Computed values

Calculations on RuIrNiCu (Pmm2) (-1.5% uniaxial strain along [100]) with PBE (remark: doubtful) yield an axial stress under uniaxial loading (tensile positive) of -5.644 GPa.
Calculations on Li<sub>4</sub>In<sub>2</sub>GaAs (R-3m) (+0.8% uniaxial strain along [11-20]) with PBEsol yield a length of lattice vector a of 4.584 Å, a c-axis length of 22.65 Å, a crystallographic density D<sub>x</sub> of 4.829 g/cm3, an average nearest-neighbor distance of 2.729 Å, a shortest center-to-vertex distance in the As coordination polyhedron of 2.664 Å and a longest As–neighbour distance in the first coordination sphere of 2.785 Å.